Computed values

r2SCAN+rVV10 run on pyrite-type CdS2 in Pa-3 finished: density = 4.66 g/cm³, energy above competing phases = 20 meV/atom, cohesive energy = 3.00 eV/atom
r²SCAN run on TaNb12Al3 in Pmmm finished: net magnetic moment = 0.00 μB/atom